DFT results

crystal, space group, system, method, result
ScGe₃Te₆, "P312, no. 149", spin-orbit: if heavy, "Eliashberg theory (on r²SCAN's linear response, with PBEsol's spin-orbit correction)", "ξ_clean (r²SCAN, incl. spin-orbit coupling correction, if any) 124 nm; λ⟨ω²⟩ (r2SCAN, with any SOC correction) 107 meV²"
Sr₂Ir, "Fm3̄m, no. 225", spin-orbit: if heavy, "Eliashberg theory (on r²SCAN's linear response, with PBEsol's spin-orbit correction)", "ξ_clean (r²SCAN, incl. spin-orbit coupling correction, if any) 1011 nm; λ⟨ω²⟩ (r2SCAN, with any SOC correction) 42 meV²"
LiIn2Pb, P4/mmm, spin-orbit: if heavy, "Eliashberg theory (on r²SCAN's linear response, with PBEsol's spin-orbit correction)", "ξ_clean (r²SCAN, incl. spin-orbit coupling correction, if any) 356 nm; superconducting gap variation across the Fermi surface (r2SCAN, SOC-corrected where applicable) 24 %; λ⟨ω²⟩ (r2SCAN, with any SOC correction) 70 meV²"
WB, "Cmcm, no. 63", spin-orbit: if heavy, "Eliashberg theory (on r²SCAN's linear response, with PBEsol's spin-orbit correction)", "ξ_clean (r²SCAN, incl. spin-orbit coupling correction, if any) 39 nm; superconducting gap variation across the Fermi surface (r2SCAN, SOC-corrected where applicable) 36 %; λ⟨ω²⟩ (r2SCAN, with any SOC correction) 813 meV²"
Li₃PtGe₂, "P3̄m1, no. 164", spin-orbit: if heavy, "Eliashberg theory (on r²SCAN's linear response, with PBEsol's spin-orbit correction)", "ξ_clean (r²SCAN, incl. spin-orbit coupling correction, if any) 2315 nm; λ⟨ω²⟩ (r2SCAN, with any SOC correction) 187 meV²"
CaAuSi₃, "I4mm, no. 107", spin-orbit: if heavy, "Eliashberg theory (on r²SCAN's linear response, with PBEsol's spin-orbit correction)", "ξ_clean (r²SCAN, incl. spin-orbit coupling correction, if any) 325 nm; superconducting gap variation across the Fermi surface (r2SCAN, SOC-corrected where applicable) 57 %; λ⟨ω²⟩ (r2SCAN, with any SOC correction) 330 meV²"
Ga₃SiTe₂, "R3m, no. 160", spin-orbit: if heavy, "Eliashberg theory (on r²SCAN's linear response, with PBEsol's spin-orbit correction)", "ξ_clean (r²SCAN, incl. spin-orbit coupling correction, if any) 640 nm; λ⟨ω²⟩ (r2SCAN, with any SOC correction) 232 meV²"
AlSi₃Te₆, "P312, no. 149", spin-orbit: if heavy, "Eliashberg theory (on r²SCAN's linear response, with PBEsol's spin-orbit correction)", "ξ_clean (r²SCAN, incl. spin-orbit coupling correction, if any) 119 nm; λ⟨ω²⟩ (r2SCAN, with any SOC correction) 143 meV²"
WRu₃, "P6₃/mmc, no. 194", -, "Eliashberg theory (on r²SCAN's linear response, with PBEsol's spin-orbit correction)", "ξ_clean (r²SCAN, incl. spin-orbit coupling correction, if any) 27 nm; λ⟨ω²⟩ (r2SCAN, with any SOC correction) 336 meV²; ωln 17.7 meV"
ordered Ba₀.₅Ca₀.₅Hg₂, "P6/mmm, no. 191", spin-orbit: if heavy, "Eliashberg theory (on r²SCAN's linear response, with PBEsol's spin-orbit correction)", "ξ_clean (r²SCAN, incl. spin-orbit coupling correction, if any) 251 nm; superconducting gap variation across the Fermi surface (r2SCAN, SOC-corrected where applicable) 73 %; λ⟨ω²⟩ (r2SCAN, with any SOC correction) 39 meV²"
Ra₃Bi₄O₁₂, "Im3̄m, no. 229", spin-orbit: if heavy, "Eliashberg theory (on r²SCAN's linear response, with PBEsol's spin-orbit correction)", "ξ_clean (r²SCAN, incl. spin-orbit coupling correction, if any) 215 nm; λ⟨ω²⟩ (r2SCAN, with any SOC correction) 1098 meV²"
Sr3CaAl2Ir2SbAsO6, P4mm, -, "Eliashberg theory (on r²SCAN's linear response, with PBEsol's spin-orbit correction)", "ξ_clean (r²SCAN, incl. spin-orbit coupling correction, if any) 24 nm; λ⟨ω²⟩ (r2SCAN, with any SOC correction) 225 meV²; logarithmic moment ω_log of the Eliashberg spectral function at the r2SCAN level, after any spin-orbit correction 7.0 meV"
C14 WBe2, P63/mmc, spin-orbit: if heavy, "Eliashberg theory (on r²SCAN's linear response, with PBEsol's spin-orbit correction)", "ξ_clean (r²SCAN, incl. spin-orbit coupling correction, if any) 114 nm; superconducting gap variation across the Fermi surface (r2SCAN, SOC-corrected where applicable) 29 %; λ⟨ω²⟩ (r2SCAN, with any SOC correction) 1229 meV²"
LaHfN₂, "R3̄m, no. 166", spin-orbit: if heavy, "Eliashberg theory (on r²SCAN's linear response, with PBEsol's spin-orbit correction)", "ξ_clean (r²SCAN, incl. spin-orbit coupling correction, if any) 239 nm; λ⟨ω²⟩ (r2SCAN, with any SOC correction) 646 meV²"
HfTi3N4, Pm-3m, spin-orbit: if heavy, "Eliashberg theory (on r²SCAN's linear response, with PBEsol's spin-orbit correction)", "ξ_clean (r²SCAN, incl. spin-orbit coupling correction, if any) 37 nm; superconducting gap variation across the Fermi surface (r2SCAN, SOC-corrected where applicable) 34 %; λ⟨ω²⟩ (r2SCAN, with any SOC correction) 1137 meV²"
HfTi4N5, I4/m, spin-orbit: if heavy, "Eliashberg theory (on r²SCAN's linear response, with PBEsol's spin-orbit correction)", "ξ_clean (r²SCAN, incl. spin-orbit coupling correction, if any) 35 nm; superconducting gap variation across the Fermi surface (r2SCAN, SOC-corrected where applicable) 37 %; λ⟨ω²⟩ (r2SCAN, with any SOC correction) 1231 meV²"